Simulation summary

Formula, Space group, Theory, Theoretical band gap [eV]
half-Heusler TiPtGe, -, DSH+SOC, 1.3
Ga4PNSb2, "Amm2, no. 38", DFT-PBEsol, 0.0
GaAlBiSb, "Cc, no. 9", DFT-HSE06, 0.4
SrO3, "Aea2, no. 41", DFT-HSE06, 4.5